Simulation summary

1. Pca2₁ ZrO$_{2}$ with 6.25% Dy on cation sites, compensated by vacancies on 1.56% of O sites, stress-free cell, one SQS of composition Zr$_{30}$Dy$_{2}$O$_{63}$, uniform +P to -P reversal, polar ↔ spacer layers: r2SCAN+rVV10 (remark: this method missed its lab check; real films switch at far lower fields) intrinsic switching field from the maximum slope of the energy path, forward 7.4 MV/cm, backward intrinsic coercive field (maximum-slope estimate from the switching path) 5.6 MV/cm
2. Cd$_{2}$PdLa (Cmcm), at the r2SCAN equilibrium geometry, lattice constants ordered a < c < b: r2SCAN + Boltzmann transport with a constant mean free path (remark: not checked against measurements) orbital magnetoresistance with the field perpendicular to the current (three-axis average, field × mean free path = 100 T nm) 2.8 %, orbital magnetoresistance with the field perpendicular to the current (three-axis average, field × mean free path = 1000 T nm) 71 %, longitudinal orbital magnetoresistance Δρ/ρ at Bℓ = 100 T nm, averaged over three axes 1.3 %, longitudinal orbital magnetoresistance Δρ/ρ at Bℓ = 1000 T nm, averaged over three axes 24 %
3. 4H-SiC, complex formed by boron on the carbon site and an interstitial oxygen atom, 4H polytype, charge +1, Cs symmetry, local vibrational mode: the highest of 4, mainly a stretch of O-B: RPBE at r2SCAN's lattice mode frequency (harmonic) 1200 1/cm
4. t-ZrO$_{2}$:Sr (P42/nmc) with 3.12% Sr on the cation sublattice and 1.56% charge-compensating V_O on the O sublattice, coherent with the (001) plane of the polar phase at +1% biaxial strain, in its own most stable orientation, one SQS supercell (Zr$_{31}$SrO$_{63}$): r2SCAN+rVV10 (remark: this method missed its lab check; the tetragonal cell is distorted, and is tetragonal only on average) total energy relative to the ferroelectric orthorhombic (Pca2_1) film 26.3 meV per formula unit
5. Ni in place of one Ru atom 0.8 Å below the stepped Ru(10-15) surface: BEEF-vdW on rescaled rev-vdW-DF2 geometries (remark: the same calculation in rev-vdW-DF2 missed its lab check on pure metals) energy change on replacing one Ru with Ni (solid Ru and ferromagnetic solid Ni reservoirs) 0.01 eV, energy of segregation from the corresponding site 3.9 Å deep to this site (negative if favorable) -0.35 eV
6. Cu (Fm$\bar{3}$m), free-standing 3.1 nm thick (111) film, 15 layers of atoms, upper face decorated with ordered fluorine adatoms at an areal density of 9 nm⁻²: r²SCAN (remark: not checked against measurements) adsorption energy per F atom relative to ½ F$_{2}$ (negative = bound, no ZPE) -2.97 eV
7. P21/c Hf$_{0.5}$Zr$_{0.5}$O$_{2}$ with 3.12% of the cations replaced by Mn, charge-balanced by O vacancies at 1.56% site concentration, zero stress, one Zr$_{16}$Hf$_{15}$MnO$_{63}$ special quasirandom structure (SQS): DFT-LDA (remark: not checked against measurements) mean electronic dielectric constant 5.16
8. reaction CH* → C* + H* on Si-terminated tetragonal MoSi2(112): harmonic transition-state theory on r2SCAN+rVV10//rev-vdW-DF2 (remark: the same calculation in rev-vdW-DF2 missed its lab check on barriers; the surface itself rearranges) base-10 logarithm of the forward reaction rate constant in s⁻¹ at 200 °C -6.5, base-10 logarithm of the forward reaction rate constant in s⁻¹ at 300 °C -3.0, base-10 logarithm of the forward reaction rate constant in s⁻¹ at 400 °C -0.6, lg(k$_{rev}$/s⁻¹) at 300 °C, site-normalised, unit coverages 5.1